Compound	Case	Functional	Remark	Result
bare silicon (001) surface with a 2×1 reconstruction	band of the twist of SiH2 bonded to two Si (mixed with the motion of the slab's own bonds; one mode per cell) at the reacting site after the step SiH2(g) → SiH2* (at the two atoms of one dimer (bare Si and bare Si)), cell area 2.4 nm²	r2SCAN+rVV10	the product may have lower forms	ω_harm 555 cm-1; harmonic vibrational frequency upon H-to-D isotopic substitution 437 cm-1
α-cristobalite SiO2(101) surface with 4.9 single silanol groups per nm²	band of the Si-O stretch of O bonded to Hf and Si (mixed with the Hf-O stretch of O bonded to Hf and Si; motion of the slab's own bonds; one mode per cell) at the reacting site after the step O-Hf(C5H5)(NMe2)2* → O-HfH(C5H5)(NMe2)* + MeN=CH2 (earlier: HfCp(NMe2)3 binds at O-H and loses NMe2 as HNMe2), cell area 1.6 nm²	rev-vdW-DF2	such values missed their lab check in r2SCAN+rVV10; the product may have lower forms	ω_harm 1015 cm-1